Calculated properties

DFT-r2SCAN predicts that NdIr2Ge2 in P4/nmm, #129 has an average interband ε₂ between 800 and 2500 nm of 32. r2SCAN+rVV10 predicts that Sc3ZrBi4 in Cmmm, #65 has an average interband ε₂ between 800 and 2500 nm of 13. DFT-r2SCAN gives VFe6Sn in P4/mmm, #123 an average interband ε₂ between 800 and 2500 nm of 41. DFT-r2SCAN gives Rh2ZrGe in Cmcm, #63 an average interband ε₂ between 800 and 2500 nm of 25. DFT-r2SCAN gives Sr3Au9Ga2 in Immm, #71 an average interband ε₂ between 800 and 2500 nm of 44. DFT-r2SCAN gives WMo2 in Cmmm an average interband ε₂ between 800 and 2500 nm of 27. DFT-r2SCAN gives Nb2CoB2 in P4/mbm, #127 an average interband ε₂ between 800 and 2500 nm of 29. DFT-r2SCAN gives Zr4GaAlC2 in P-6m2, #187 an average interband ε₂ between 800 and 2500 nm of 20. DFT-r2SCAN predicts that LaPt3B in Imma, #74 has an average interband ε₂ between 800 and 2500 nm of 36. DFT-r2SCAN gives Fe2Ni3Rh in Cmmm an average interband ε₂ between 800 and 2500 nm of 36. DFT-r2SCAN gives TiNbC2 in R-3m, #166 an average interband ε₂ between 800 and 2500 nm of 8.7. DFT-r2SCAN predicts that Rh8Pt2Al in C2/m, #12 has an average interband ε₂ between 800 and 2500 nm of 116.